Computed values

Task: estimate the r2SCAN+U result for FeRuO₄ (#14).
Answer: elastic stiffness constant C46 -41.9 GPa

Q: What does r2SCAN+rVV10 give for AuTa₂F₁₂ (#2)?
A: The elastic stiffness constant C45 is -2.0 GPa, the elastic stiffness constant C46 is -2.4 GPa and the elastic stiffness constant C56 is -2.0 GPa.

Task: estimate the r²SCAN result for La4Pd2Sn5 (C2/m).
Answer: elastic stiffness constant C11 103 GPa, elastic stiffness constant C12 39.2 GPa, elastic stiffness constant C13 45.7 GPa, elastic stiffness constant C22 112 GPa, elastic stiffness constant C23 59.7 GPa and elastic stiffness constant C33 111 GPa

Task: estimate the r²SCAN result for YNiGa₃Ge (#107).
Answer: elastic stiffness constant C11 159 GPa, elastic stiffness constant C12 46.6 GPa, elastic stiffness constant C13 71.2 GPa, elastic stiffness constant C33 140 GPa, elastic stiffness constant C44 44.9 GPa and elastic stiffness constant C66 45.8 GPa

Q: What does r²SCAN give for Y₃Cu₂Zn₇ (#166)?
A: The elastic stiffness constant C11 is 135 GPa, the elastic stiffness constant C12 is 64.2 GPa, the elastic stiffness constant C13 is 58.7 GPa, the elastic stiffness constant C33 is 147 GPa, the elastic stiffness constant C44 is 46.9 GPa and the elastic stiffness constant C14 is -0.5 GPa.

Task: estimate the r²SCAN result for Y₂Mg₃Ag₂ (#12).
Answer: elastic stiffness constant C46 0.4 GPa

Task: estimate the r2SCAN+rVV10 result for C₁₀H₈N₂O₆V₂Zn (#2).
Answer: elastic stiffness constant C24 4.0 GPa, elastic stiffness constant C25 4.9 GPa, elastic stiffness constant C26 -3.8 GPa, elastic stiffness constant C34 -1.0 GPa, elastic stiffness constant C35 7.5 GPa and elastic stiffness constant C36 4.7 GPa

Task: estimate the r²SCAN result for delta-Ni₅Ga₃.
Answer: elastic stiffness constant C44 88.0 GPa, elastic stiffness constant C55 98.5 GPa and elastic stiffness constant C66 111 GPa

Q: What does r2SCAN+rVV10 give for ordered Mg₀.₂₅Hg₀.₅Cd₀.₂₅Se (#121)?
A: The elastic stiffness constant C11 is 63.4 GPa, the elastic stiffness constant C12 is 48.0 GPa, the elastic stiffness constant C13 is 47.2 GPa, the elastic stiffness constant C33 is 61.0 GPa, the elastic stiffness constant C44 is 20.6 GPa and the elastic stiffness constant C66 is 21.3 GPa.

Q: What does r²SCAN give for ZnSbAsO₆ (#163)?
A: The elastic stiffness constant C11 is 341 GPa, the elastic stiffness constant C12 is 162 GPa, the elastic stiffness constant C13 is 74.0 GPa, the elastic stiffness constant C33 is 189 GPa, the elastic stiffness constant C44 is 44.9 GPa and the elastic stiffness constant C15 is -12.9 GPa.

Q: What does r²SCAN give for AgZnAlF6 (P-31c)?
A: The elastic stiffness constant C11 is 124 GPa, the elastic stiffness constant C12 is 75.7 GPa, the elastic stiffness constant C13 is 42.6 GPa, the elastic stiffness constant C33 is 53.6 GPa, the elastic stiffness constant C44 is 15.5 GPa and the elastic stiffness constant C15 is 6.7 GPa.

Q: What does r2SCAN+U give for InVO(PO₄) (#2)?
A: The elastic stiffness constant C45 is 8.4 GPa, the elastic stiffness constant C46 is -5.2 GPa and the elastic stiffness constant C56 is 7.9 GPa.